{"compound": "Zr at an Ni site in a-Ni₅₀Zr₅₀", "system": "averaged over sites", "method": "r2SCAN", "remark": "this method missed its lab check; a learned potential made the glass; only 1 site gave a value; sites were chosen for an easy hop of the host's atom", "vacancy-hop activation energy relative to Ni self-diffusion (migration barrier difference minus binding energy) [eV]": -0.62}
{"compound": "Bi on Ni's site in amorphous Ni50Ta50", "system": "mean over sites", "method": "PBEsol on r2SCAN geometries", "remark": "the same calculation in r2SCAN missed its lab check; a learned potential made the glass; some hops end in hardly any well; only 1 site gave a value; sites were chosen for an easy hop of the host's atom", "vacancy-hop activation energy relative to Ni self-diffusion (migration barrier difference minus binding energy) [eV]": -0.01}
{"compound": "Si at an Ni site in a-Ni₆₀Nb₄₀", "system": "averaged over sites", "method": "r2SCAN", "remark": "this method missed its lab check; a learned potential made the glass; only 2 sites gave a value; sites were chosen for an easy hop of the host's atom", "vacancy-hop activation energy relative to Ni self-diffusion (migration barrier difference minus binding energy) [eV]": -0.12}